Computed values

Q: What does PBEsol ΔSCF on r2SCAN+rVV10 geometries give for a surface Rh atom (bonded to 9 Rh, and to Al of the adsorbate; level with the adsorbate-free surface's top heavy atom; one of 2 alike) beside reacted AlMe2(OiPr) (split into C4H10AlO (on Rh) and CH3 (on Rh)) on bare Rh(111) slab (coverage 1.01 × 10¹⁴ cm⁻²) (remark: its lab check passed, but had no case like this; other products may be lower)?
A: The E_B(Rh 3d5/2) (E_F = 0, calibrated to one experimental line) is 306.80 eV and the Rh 3d5/2 BE shift from the substrate signal is -0.42 eV.